DFT results

rev-vdW-DF2 gives an ordered monolayer of the aminosilane C8H21NSi (O-H* + R-SiMe2(NMe2) → O-SiMe2R* + HNMe2, R = butyl) on hydroxylated rutile SnO2(110), with 4.7 terminal OH and 4.7 bridging OH per nm² (3.11 × 10¹⁴ molecules/cm², 2 per cell) (remark: this kind of calculation missed its lab check; sensitive to the slab's thickness; such tilts were far too large) an average tilt of the tails away from the perpendicular to the surface of 21 °.